First-principles data

Cs2NaMoF6 (Fm-3m) was studied in r2SCAN+U, where its formation energy from the elements equals -3.0 eV atom⁻¹. Within DFT (r2SCAN), ZnLaCa$_{2}$ (I4/mmm, no. 139) is found to have a formation energy from the elements of -0.2 eV atom⁻¹. MgPr$_{2}$Ge$_{2}$ (P4/mbm, no. 127) was studied in DFT (r2SCAN), where its formation energy from the elements equals -0.8 eV atom⁻¹. Na3PuTi2S6 (C2/m) was studied in DFT (r2SCAN), where its formation energy from the elements equals -1.7 eV atom⁻¹. Within DFT (r2SCAN), Al$_{3}$RhNi$_{2}$Zr$_{3}$ (P$\bar{6}$2m, no. 189) is found to have a formation energy from the elements of -0.7 eV atom⁻¹. Within DFT (r2SCAN), Ga$_{2}$PtIrCa (P4/nmm, no. 129) is found to have a formation energy from the elements of -0.8 eV atom⁻¹. TiNb6Rh2 (C2/m) was studied in DFT (r2SCAN), where its formation energy from the elements equals -0.3 eV atom⁻¹. AlNiV (Cmcm, no. 63) was studied in DFT (r2SCAN), where its formation energy from the elements equals -0.4 eV atom⁻¹.